We ran r2SCAN on Ti2IrGa (Cmmm, #65) and found that its elastic modulus c44 is 99.8 GPa, its elastic modulus c55 is 61.2 GPa and its elastic modulus c66 is 106 GPa. We ran r2SCAN+rVV10 on rocksalt HgTe (Fm-3m, #225) and found that its elastic modulus c11 is 90.8 GPa, its elastic modulus c12 is 42.6 GPa and its elastic modulus c44 is 16.5 GPa. When Ga2AlTe3 (C2/m, #12) is calculated with r2SCAN+rVV10, the elastic modulus c46 is 8.8 GPa. When Rb2ZnF6 (Fm-3m, #225) is calculated with r2SCAN, the elastic modulus c11 is 32.6 GPa, the elastic modulus c12 is 15.0 GPa and the elastic modulus c44 is 10.1 GPa. We ran r2SCAN on SrFe2OSe2 (Pmmn, #59) and found that its elastic modulus c11 is 97.3 GPa, its elastic modulus c12 is 34.2 GPa, its elastic modulus c13 is 29.3 GPa, its elastic modulus c22 is 88.0 GPa, its elastic modulus c23 is 33.7 GPa and its elastic modulus c33 is 89.1 GPa. We ran r2SCAN on TbAl2Si2 (P-3m1, #164) and found that its elastic modulus c11 is 141 GPa, its elastic modulus c12 is 51.7 GPa, its elastic modulus c13 is 57.9 GPa, its elastic modulus c33 is 141 GPa, its elastic modulus c44 is 59.0 GPa and its elastic modulus c14 is 17.1 GPa. We ran r2SCAN+rVV10 on Ga2TeSe2 (Cc, #9) and found that its elastic modulus c44 is 21.2 GPa, its elastic modulus c55 is 16.5 GPa, its elastic modulus c66 is 25.4 GPa, its elastic modulus c15 is -2.4 GPa, its elastic modulus c25 is 0.6 GPa and its elastic modulus c35 is -3.5 GPa. When Sc4RhPd2 (R-3m) is calculated with r2SCAN, the elastic modulus c11 is 159 GPa, the elastic modulus c12 is 72.5 GPa, the elastic modulus c13 is 78.2 GPa, the elastic modulus c33 is 136 GPa, the elastic modulus c44 is 54.8 GPa and the elastic modulus c14 is 16.2 GPa. When OsOF4 (P2_1/c, #14) is calculated with r2SCAN+rVV10, the elastic modulus c46 is -1.2 GPa. We ran r2SCAN+rVV10 on NaIn(IO3)4 (P2_1/c, #14) and found that its elastic modulus c44 is 51.4 GPa, its elastic modulus c55 is 21.0 GPa, its elastic modulus c66 is 21.9 GPa, its elastic modulus c15 is -0.5 GPa, its elastic modulus c25 is 2.3 GPa and its elastic modulus c35 is 0.8 GPa. We ran r2SCAN on Mo3Ir5 (Amm2, #38) and found that its elastic modulus c11 is 676 GPa, its elastic modulus c12 is 197 GPa, its elastic modulus c13 is 216 GPa, its elastic modulus c22 is 650 GPa, its elastic modulus c23 is 187 GPa and its elastic modulus c33 is 607 GPa. We ran r2SCAN+U on Ge3MoF9 (Cc, #9) and found that its elastic modulus c44 is 6.6 GPa, its elastic modulus c55 is 10.0 GPa, its elastic modulus c66 is 4.3 GPa, its elastic modulus c15 is -9.1 GPa, its elastic modulus c25 is -0.1 GPa and its elastic modulus c35 is 2.2 GPa. When Y6SnP3S2 (C2/m, #12) is calculated with r2SCAN, the elastic modulus c11 is 178 GPa, the elastic modulus c12 is 33.0 GPa, the elastic modulus c13 is 33.5 GPa, the elastic modulus c22 is 141 GPa, the elastic modulus c23 is 73.9 GPa and the elastic modulus c33 is 144 GPa. When CaZrV2O8 (I-4m2) is calculated with r2SCAN, the elastic modulus c11 is 261 GPa, the elastic modulus c12 is 54.6 GPa, the elastic modulus c13 is 91.4 GPa, the elastic modulus c33 is 350 GPa, the elastic modulus c44 is 48.3 GPa and the elastic modulus c66 is 22.1 GPa. When Ca3NiAg (P2_1/m, #11) is calculated with r2SCAN, the elastic modulus c46 is 1.9 GPa. When BaAu2F8 (I-4, #82) is calculated with r2SCAN, the elastic modulus c11 is 37.9 GPa, the elastic modulus c12 is 21.4 GPa, the elastic modulus c13 is 18.6 GPa, the elastic modulus c33 is 25.2 GPa, the elastic modulus c44 is 9.1 GPa and the elastic modulus c66 is 11.5 GPa. When PtCuZn2 (Pmmn, #59) is calculated with r2SCAN, the elastic modulus c11 is 249 GPa, the elastic modulus c12 is 114 GPa, the elastic modulus c13 is 112 GPa, the elastic modulus c22 is 219 GPa, the elastic modulus c23 is 143 GPa and the elastic modulus c33 is 226 GPa. When YBiSe3 (P21/m) is calculated with r2SCAN+rVV10, the elastic modulus c11 is 57.1 GPa, the elastic modulus c12 is 21.7 GPa, the elastic modulus c13 is 22.3 GPa, the elastic modulus c22 is 82.9 GPa, the elastic modulus c23 is 22.2 GPa and the elastic modulus c33 is 57.4 GPa. When Sc6NiPd5 (Immm, #71) is calculated with r2SCAN, the elastic modulus c44 is 44.8 GPa, the elastic modulus c55 is 36.9 GPa and the elastic modulus c66 is 44.4 GPa. We ran r2SCAN on ScNiIrSi3 (I4/mmm, #139) and found that its elastic modulus c11 is 297 GPa, its elastic modulus c12 is 82.6 GPa, its elastic modulus c13 is 109 GPa, its elastic modulus c33 is 329 GPa, its elastic modulus c44 is 85.1 GPa and its elastic modulus c66 is 103 GPa. We ran r2SCAN on Sc3Hf2Al3 (Immm, #71) and found that its elastic modulus c11 is 123 GPa, its elastic modulus c12 is 73.1 GPa, its elastic modulus c13 is 71.9 GPa, its elastic modulus c22 is 187 GPa, its elastic modulus c23 is 1.4 GPa and its elastic modulus c33 is 199 GPa. We ran r2SCAN on Li4Ca(BO3)2 (Pnnm, #58) and found that its elastic modulus c11 is 158 GPa, its elastic modulus c12 is 65.1 GPa, its elastic modulus c13 is 61.5 GPa, its elastic modulus c22 is 136 GPa, its elastic modulus c23 is 60.7 GPa and its elastic modulus c33 is 117 GPa. When Ba2O(SO4) (C2/m, #12) is calculated with r2SCAN, the elastic modulus c11 is 68.9 GPa, the elastic modulus c12 is 30.3 GPa, the elastic modulus c13 is 16.6 GPa, the elastic modulus c22 is 74.9 GPa, the elastic modulus c23 is 17.9 GPa and the elastic modulus c33 is 55.8 GPa. When Y5Pt4 (Pnma, #62) is calculated with r2SCAN, the elastic modulus c44 is 26.3 GPa, the elastic modulus c55 is 25.1 GPa and the elastic modulus c66 is 16.3 GPa.